DFT results

[B3LYP] Cu2Y2Sr2SeSTe4 (space group Amm2, orthorhombic): calculated band gap = 1.8 eV
[HSE06] Mg4Ga2N (space group I41/amd), (110) surface, 6.0 Å film: calculated band gap = 0.0 eV
[HSE06] Ga3RhSc2 (space group P6_3/mmc, hexagonal), (10-10)-oriented surface, 4.5 Å film: calculated band gap = 0.0 eV
[optB88-vdW] Hf2MgO5 (space group Cmcm, orthorhombic), (001)-oriented surface, 5.2 Å film: calculated band gap = 3.4 eV
[HISS] MgNb2Rh3 (space group P4/mmm), (110) surface, 6.2 Å film: calculated band gap = 0.0 eV
[HSE06] Pb4GeTe5 (space group R-3m, rhombohedral), (11-20)-oriented surface, 4.5 Å film: calculated band gap = 1.5 eV
[HSE06] Zn2PdTi (space group F-43m, cubic), (110)-oriented surface, 10.8 Å film: calculated band gap = 0.0 eV
[HSE06] Mo2NbN3 (space group P6_322, hexagonal): calculated band gap = 0.0 eV
[r2SCAN+D3(BJ)] Pt2S3Se (space group Cm): calculated band gap = 0.5 eV
[HSE06] Co11Si5 (space group Pm-3m, cubic): calculated band gap = 0.0 eV
[r²SCAN] Pt2Hf3Sc (space group Pmc2_1, orthorhombic): calculated band gap = 0.0 eV
[PBEsol] Al2PdPtLa (space group P4/nmm, tetragonal), (100)-oriented surface, 6.5 Å film: calculated band gap = 0.0 eV